monoclinic Ga2Cd2CaN4 (#8)
functional: r²SCAN
hole mass (harmonic mean over directions): 0.322 m_e

Cd3Hg2Zn3S8 (P3m1)
functional: PBEsol
hole mass (harmonic mean over directions): 0.272 m_e
shear modulus (Hill average): 20.61 GPa
Young's modulus (Hill average): 55.92 GPa
elastic constant C11: 89.43 GPa
elastic constant C12: 50.66 GPa

cubic ZrCaCl6 (#225)
functional: r²SCAN
remark: doubtful
hole mass (harmonic mean over directions): 1.940 m_e

monoclinic Ba8P4SO (#12)
functional: r²SCAN+D3(BJ)-ATM
remark: doubtful
hole mass (harmonic mean over directions): 0.812 m_e

rhombohedral ordered Cd0.25Zn0.75Se0.75Te0.25 (#160)
functional: v2-sregTM
hole mass (harmonic mean over directions): 0.272 m_e

tetragonal Al2SSe2 (#109)
functional: r²SCAN
hole mass (harmonic mean over directions): 0.556 m_e

rhombohedral Ca3SeO6 (#148)
functional: PBEsol
hole mass (harmonic mean over directions): 2.201 m_e
shear modulus (Hill average): 57.71 GPa
Young's modulus (Hill average): 149.2 GPa
elastic constant C11: 223.4 GPa
elastic constant C12: 83.94 GPa

rhombohedral BiNa7O6 (#146)
functional: r²SCAN+D3(BJ)-ATM
remark: doubtful
hole mass (harmonic mean over directions): 8.294 m_e